{"formula": "Re₂MnB₆", "sg": "Cmcm", "xc": "r2SCAN", "E_form [eV/atom]": -0.36}
{"formula": "Ti₅Si₄", "sg": "Pnma", "xc": "r2SCAN", "average volume per atom [A^3/atom]": 15.1}
{"formula": "Nb13Co11Ge12", "sg": "Pm", "xc": "r2SCAN", "bulk modulus K [GPa]": 188}
{"formula": "Hf₂Ni₁₂P₇", "sg": "P6̄", "xc": "r2SCAN", "magnetic moment per atom [μB/atom]": 0.00}
{"formula": "Rb₂CaCdF₆", "sg": "P4/mcc", "xc": "r2SCAN", "magnetic moment per atom [μB/atom]": 0.00}
{"formula": "KNb₁₃O₃₃", "sg": "P1", "xc": "r2SCAN", "E_form [eV/atom]": -2.88}
{"formula": "germanium selenide", "sg": "Pnma", "xc": "r²SCAN+rVV10", "weighted surface energy of the Wulff shape [J/m²]": 0.38, "area fraction of the dominant facet family in the Wulff shape [%]": 27, "ECS flatness": 1.22, "elongation of the equilibrium crystal habit": 1.12, "equilibrium crystal shape (ECS) sphericity Ψ": 0.90, "5 nm particle formation energy [eV/atom]": -0.162}
{"formula": "NaSr₄SnSe₃S", "sg": "Pmmn", "xc": "r2SCAN", "G [GPa]": 22, "elastic modulus (E) [GPa]": 56}
{"formula": "MgAl₂CS₂", "sg": "P3̄m1", "xc": "a fit to the RPA's screening (on r²SCAN's bands)", "range-separation parameter [Å⁻¹]": 1.29}
{"formula": "Bi₂P₃N₇", "sg": "P4̄2₁m", "xc": "the study of doping limits (r²SCAN, against HSE06's band edges)", "p-type pinning level E_pin − E_VBM [eV]": 0.52}
{"formula": "Zr₃In(001) surface", "sg": "Pmma", "xc": "the study of adsorption in HSE06 (starting from r²SCAN's structures)", "H adsorption energy (HSE06) [eV]": -0.29}
{"formula": "La₂Mo₃S₁₂", "sg": "P4̄2₁m", "xc": "r2SCAN", "theoretical density [g/cc]": 2.86, "E_hull (compound itself excluded from the hull) [meV atom⁻¹]": 344, "cohesive energy of the solid [eV/atom]": 4.47}
{"formula": "titanium(III) oxide", "sg": "Immm", "xc": "HSE06", "largest local moment [Bohr magnetons]": 0.63, "volume magnetization μ0M [T]": 0.00}
{"formula": "Na₁₂Ce₇O₁₉(O₂)", "sg": "P1", "xc": "r2SCAN", "magnetic moment per atom [μB/atom]": 0.00}
{"formula": "CuMg2AlSe4", "sg": "Pmn21", "case": "(110) surface, against: water", "xc": "r²SCAN+rVV10", "ionisation potential from a semi-local functional [eV]": 5.51, "CBM depth below vacuum (semi-local functional) [eV]": 3.48}
{"formula": "double perovskite Ca₂AlNbO₆", "xc": "HSE06", "E_form [eV/atom]": -3.10}